First-principles data

Formula	System	Method	Remark	log10 of the reaction rate per free site (s⁻¹) from the gas at 1 Torr and 25 °C	log10 of the reaction rate per free site (s⁻¹) from the gas at 1 Torr and 250 °C	log10 of the reaction rate per free site (s⁻¹) from the gas at 1 Torr and 600 °C
Si(111), with one H on each top Si atom	etch step (*Si)3SiCl + HCl(g) → (*Si)2SiCl2 + *SiH (HCl breaking the Si-Si back bond), 1.15 nm² cell	transition-state theory on RPBE//r2SCAN+rVV10	r2SCAN+rVV10 missed its lab check on barriers; a higher saddle may lie on the way; a lower path may exist; other bonds change too	-36.1	-19.3	-10.2